DFT-r2SCAN run on the Σ37 (610)[001] symmetric tilt grain boundary in fcc Au (remark: a lower structure may exist) finished: minimum Au-Au separation = 2.73 Å